Computed values

Compound & Case & Functional & Remark & Result \\
\hline
film of tetragonal TaP(101) on chalcopyrite ZnSnSb₂(110) & - & r2SCAN+rVV10 & - & smallest cross-interface atomic separation 2.55 angstrom; potential step due to the interface dipole 0.17 eV \\
interface between Re(0001) and ZrSiO₄(101) & - & r2SCAN+rVV10 with HSE06 band edges & - & barrier height ΦBn 2.75 eV \\
bismuth substituted for arsenic at the interface of In₀.₂₅Ga₀.₇₅As grown on GaAs(001) & 0.78×10¹⁴ per cm² & DFT (r2SCAN) & - & impurity segregation energy (interface minus bulk GaAs) -0.01 eV; impurity segregation energy (interface minus bulk In₀.₂₅Ga₀.₇₅As) -0.03 eV; shift of the VBO and CBO (In₀.₂₅Ga₀.₇₅As − GaAs) 0.00 eV \\
film of trigonal Te(101̄0) on hexagonal AlN(101̄0) & - & r2SCAN+rVV10 & - & work of separation (WoS) 0.76 J m⁻²; smallest cross-interface atomic separation 2.10 angstrom; potential step due to the interface dipole 0.06 eV \\
junction between Cd₀.₅Mg₀.₅S₀.₅Se₀.₅ and CdS (substrate: InP(001)) & - & HSE06 + SOC & - & conduction-band offset (CdS minus Cd₀.₅Mg₀.₅S₀.₅Se₀.₅) -0.540 eV; valence-band offset (Cd₀.₅Mg₀.₅S₀.₅Se₀.₅ minus CdS) -0.022 eV; calculated band gap of Cd₀.₅Mg₀.₅S₀.₅Se₀.₅ 2.653 eV; calculated band gap of CdS 2.092 eV \\
interface between Mo(110) and Sr-terminated SrMoO₃(001) & - & r2SCAN+rVV10 & - & interfacial cleavage energy 1.29 J m⁻²; W_adh (upper limit 2 × metal surface energy) 1.29 J m⁻²; wetting angle 128 deg; interfacial distance 2.40 angstrom \\
largely disordered BeNb on amorphous HfSiO4 & - & r2SCAN with HSE06 band edges & a learned potential made the glass; doubtful & barrier height ΦBp 4.877 eV \\
film of cubic LaCd(110) on tetragonal PbTiO₃(100) & - & r2SCAN+rVV10 & this method failed a lab check: work of separation & work of separation (WoS) 2.38 J m⁻² \\